Simulation summary

CaNiCo2O6 [P63/m] by DFT (r2SCAN) => bulk modulus 132 GPa
DyYO2S [P3m1] by hybrid DFT (HSE06) (remark: 4f levels left out) => calculated least direct gap 4.37 eV, calculated band gap with spin-orbit coupling 4.04 eV
MgGa2SnAs4 [I-4] by an optimally tuned hybrid with spin-orbit coupling => calculated band gap 0.92 eV
(10-10) WRu3 surface [P-6m2] by DFT (r2SCAN) => surface energy 2.87 J/m²
Hf4C3N [R-3m] by HSE06, intrinsic part, bands filled at 300 K => spin Hall conductivity in HSE06 -111 ħ/e S/cm, spin Hall conductivity in HSE06 with the spin along its own flow 4 ħ/e S/cm
TiNbO4(OH) [Pnma] by r²SCAN+rVV10 => free path beyond which half of the heat is carried at 300 K by the Boltzmann equation in r2SCAN 15.4 nm, mean lattice thermal conductivity with one isotope of each element at 300 K by the Boltzmann equation in r2SCAN 3.76 W/(m K), share of the heat-carrying phonons' scattering that is by four-phonon collisions at 300 K by the Boltzmann equation in r2SCAN 10.8 %, lattice thermal conductivity in its best direction at 300 K by the Boltzmann equation in r2SCAN 6.95 W/(m K)
Sc4TiO8 [Amm2] by DFT (LDA) => bulk modulus 157 GPa
(0001) LaWB4 surface [P6/mmm] by DFT (r2SCAN) => surface energy 1.38 J/m²